Simulation summary

Q: What does DFT-PBEsol give for S-substituted polar orthorhombic HfO2 (Pca2_1) with S on 6.25% of the anion sites (unstressed Hf32O60S4 supercell, single-domain, long axis labelled 1, positive 3 along the polarization relative to the fluorite parent phase) (remark: not checked against measurements)?
A: The piezoelectric coefficient e33 is -1.68 C/m2, the piezoelectric coefficient e31 is -1.11 C/m2, the piezoelectric coefficient e32 is -1.68 C/m2, the piezoelectric coefficient e15 is -0.26 C/m2 and the piezoelectric coefficient e24 is 0.54 C/m2.

Q: What does DFT-HSE06 give for polar orthorhombic (Pca21) Hf0.5Zr0.5O2 with Se on 1.56% of the anion sites (stress-free, one quasi-random Hf16Zr16O63Se cell, single domain, axis 1 the long one and 3 along the polarization as counted from fluorite) (remark: not checked against measurements)?
A: The piezoelectric coefficient e33 is -1.32 C/m2, the piezoelectric coefficient e31 is -1.88 C/m2, the piezoelectric coefficient e32 is -1.45 C/m2, the piezoelectric coefficient e15 is -0.23 C/m2 and the piezoelectric coefficient e24 is 0.58 C/m2.

Task: estimate the DFT-PBEsol result for o-Hf0.5Zr0.5O2 (Pca2₁, polar) with 3.12% of O sites vacant and uncompensated (ε_biax = -2%, (001) film, one Hf16Zr16O62 SQS, monodomain, axes: 1 long, 3 along P (P = 0 in fluorite)) (remark: not checked against measurements).
Answer: piezoelectric coefficient e33 -1.20 C/m2, piezoelectric coefficient e31 -0.80 C/m2, piezoelectric coefficient e32 -1.58 C/m2, piezoelectric coefficient e15 -0.04 C/m2 and piezoelectric coefficient e24 0.87 C/m2

Q: What does DFT-r2SCAN give for HfO2 (polar orthorhombic Pca2₁) doped with Y on 12.5% of the cation sublattice and charge-balanced by vacancies on 3.12% of O sites (ε_biax = -2%, (111) film, one Hf28Y4O62 SQS, monodomain, axes: 1 long, 3 along P (P = 0 in fluorite)) (remark: not checked against measurements)?
A: The piezoelectric coefficient e33 is -0.90 C/m2, the piezoelectric coefficient e31 is -0.47 C/m2, the piezoelectric coefficient e32 is -0.97 C/m2, the piezoelectric coefficient e15 is 0.14 C/m2 and the piezoelectric coefficient e24 is 0.66 C/m2.

Task: estimate the DFT-r2SCAN result for wurtzite ZnO with Ca on 25% of the cation sites ((0001) film at +2% biaxial strain, one quasi-random Zn36Ca12O48 cell, single domain) (remark: not checked against measurements).
Answer: piezoelectric coefficient e33 1.90 C/m2, piezoelectric coefficient e31 -0.48 C/m2, piezoelectric coefficient e15 -0.33 C/m2 and effective piezoelectric stress coefficient e31,f of a clamped film -1.88 C/m2

Q: What does DFT-PBEsol give for polar Pca2₁ Hf0.5Zr0.5O2 with cation-site fractions of 3.12% Ga and 3.12% P (fully relaxed (zero stress), one Hf15Zr15GaPO64 SQS realization, single ferroelectric domain, Voigt axes 1 ∥ long lattice vector and 3 ∥ P counted from fluorite) (remark: not checked against measurements)?
A: The piezoelectric coefficient e33 is -1.42 C/m2, the piezoelectric coefficient e31 is -1.95 C/m2, the piezoelectric coefficient e32 is -1.76 C/m2, the piezoelectric coefficient e15 is -0.24 C/m2 and the piezoelectric coefficient e24 is 0.75 C/m2.